Computed values

Crystal, Space group, System, Method, Remark, Result
STeW, -, "nanosheet, two layers, turned 180°, S over W", DFT-PBE, doubtful, electron affinity (EA) 3.0 eV
AlFe4Zr, "Pmma, #51", 2 + 2 superlattice, DFT-PBEsol, -, average DOS within approximately ±0.4 eV of the Fermi level 0.868 states/eV per atom; spin polarization near the Fermi level -4.16 %; largest atomic spin magnetic moment 1.735 μ_B
GeSb2Se4, -, "nanosheet, two layers, parallel, Se over Sb", rev-vdW-DF2, -, unit cell dimension a 3.995 angstrom; mean NN distance 2.786 angstrom; thickness between the outermost atoms 23.94 angstrom; centre-to-centre interlayer spacing 13.45 angstrom
Ge2SiTi, "P-4m2, #115", 3 + 3 superlattice, MACE-MPA-0 (machine-learned potential), -, volume 24 Å^3/atom
molybdenum diselenide, -, "nanosheet, two layers, turned 180°, Se over Se", PBE+D2, -, electron affinity (EA) 3.9 eV
AlAs2Ga2InP2, "Pm, #6", 2 + 2 superlattice, HSE06@PBE, -, calculated band gap Eg 1.3 eV
AsBiSe2Te, -, "nanosheet, two layers, parallel, Te over Se", PBE+D3(BJ), -, unit cell dimension a 4.016 angstrom; mean NN distance 2.832 angstrom; thickness between the outermost atoms 17.32 angstrom; centre-to-centre interlayer spacing 10.47 angstrom
PdPtTe4, "P2/m, #10", -, PET-MAD-S 1.6 (machine-learned potential), -, bulk modulus B0 39 GPa
FeLi4O4Zn, "P-3m1, #164", 1 + 1 superlattice, r²SCAN+rVV10, -, magnetization M 0.4 μB/atom
Zr2TaTiSi4, Pm, 1 + 1 superlattice, DFT-PBE, -, average DOS within approximately ±0.4 eV of the Fermi level 0.402 states/eV per atom
NbSSeTe2W, "P3m1, #156", 1 + 1 superlattice, PBE+D3(BJ), -, calculated band gap Eg 0.0 eV
AsIn2P, "P-4m2, #115", -, GFN1-xTB (tight binding), -, G_Hill 18.64 GPa; Hill-averaged Young's modulus 50.72 GPa; C11 90.83 GPa; C12 39.57 GPa; C13 51.67 GPa; C33 76.98 GPa